Computed values

## Mo<sub>5</sub>Ta<sub>3</sub> in R3m, neutral Ta<sub>Mo</sub> (site 1 of 5), 32-atom cell, Ta-rich
HSE06 results
remark: doubtful: it includes the strain energy of another functional's geometry
defect formation energy: -0.60 eV